Computed values

| crystal | symmetry | case | theory | calculated energy band gap [eV] | experiment |
|---|---|---|---|---|---|
| ScAuO2 | P63/mmc | - | PBE0+SOC | 3.40 | - |
| WCu4 | C2/m | - | r²SCAN+rVV10 | 0.00 | - |
| Cu4Ag4Ge | I4/mmm | - | r²SCAN-L | 0.00 | - |
| HfAuAl | F-43m | +1% biaxial strain in the (001) plane, other dimensions held | DFT (r2SCAN) | 0.78 | - |
| TaW2MoCo2 | Fmm2 | on the lattice of TaNb2MoCo2 | DFT (r2SCAN) | 0.00 | - |
| VTaGe4 | C2/m | at 10 GPa | DFT (PBEsol) | 0.00 | - |
| TiSi2 | Cmcm | on the lattice of ZrSi2 | hybrid DFT (HSE06) | 0.00 | unstrained TiSi2 (C49, Cmcm): band gap = 0 eV (metallic, no gap) |
| CdSn3O4 | Pmm2 | on the lattice of MgSn3O4 | DFT (r2SCAN) | 0.00 | - |